{"compound": "L12 CoPt3", "system": "+1% [001] uniaxial strain", "method": "GGA-PBEsol", "density of states within about 0.2 eV of the Fermi level [states/eV per atom]": 1.378, "mean Fermi velocity [10⁵ m/s]": 3.339, "spin polarisation near the Fermi level [%]": -40.02, "largest spin moment on one atom [μB]": 1.911, "magnetocrystalline anisotropy (positive for an easy axis) [meV/atom]": 0.052, "magnetocrystalline anisotropy per volume (positive for an easy axis) [MJ/m³]": 0.595, "experiment": "Co0.25Pt0.75 (alloy, disordered fcc, Fm-3m): magnetic anisotropy constant = 0.25 MJ/m³ (perpendicular anisotropy energy, (111)-textured 200 Å-class film grown at 200 °C on Pt underlayer); unstrained CoPt3 (Cu3Au type, Pm-3m): ordered moment = 1.64 μB (for Co, atomically ordered)"}